{"compound": "ordered YW0.5Mo0.5N3", "space_group": "Pc, #7", "method": "r2SCAN meta-GGA", "magnetic moment [μ_B/atom]": 0.00}
{"compound": "Cs2MnCl5", "space_group": "P4/mmm, #123", "method": "r2SCAN+U+rVV10", "magnetic moment [μ_B/atom]": 0.00}
{"compound": "tetragonal beta-bismuth oxide", "method": "DFT (PBE)", "magnetic moment [μ_B/atom]": 0.00}
{"compound": "Ni2InSbO6", "space_group": "R3, #146", "method": "r2SCAN+U", "magnetic moment [μ_B/atom]": 0.00}
{"compound": "RbTiCl3", "space_group": "Cmcm, #63", "method": "r2SCAN+U+rVV10", "magnetic moment [μ_B/atom]": 0.00}
{"compound": "KZn2Sb2", "space_group": "I4/mmm, #139", "method": "r2SCAN+rVV10", "magnetic moment [μ_B/atom]": 0.00}
{"compound": "LuSc2RhC4", "space_group": "C2/m, #12", "method": "r2SCAN meta-GGA", "magnetic moment [μ_B/atom]": 0.00}
{"compound": "KAgS", "space_group": "P4/nmm, #129", "method": "r2SCAN meta-GGA", "magnetic moment [μ_B/atom]": 0.00}
{"compound": "MgPSe3", "space_group": "R-3, #148", "method": "DFT (PBE)", "magnetic moment [μ_B/atom]": 0.00}
{"compound": "Ca2FeCrO6", "space_group": "P21/c, #14", "method": "r2SCAN meta-GGA", "magnetic moment [μ_B/atom]": 0.00}
{"compound": "Ti2O3(SO4)", "space_group": "Pna21", "method": "HSE06 hybrid DFT", "magnetic moment [μ_B/atom]": 0.00}
{"compound": "Ca3LaFe4O12", "space_group": "Cm, #8", "method": "r2SCAN meta-GGA", "magnetic moment [μ_B/atom]": 0.00}